First-principles data

Crystal  System  Functional  Remark  Energy of the crystal that it was cut from relative to the bulk α (corundum, R-3c) phase [meV per cation]
theta-Al2O3 (001) slab model (space group C2/m, 4 cation layers, no substrate)  bare slab, Miller indices for a 11.8 × 2.9 × 5.6 Å cell  LDA on r2SCAN+rVV10 geometries  not checked against measurements  127.8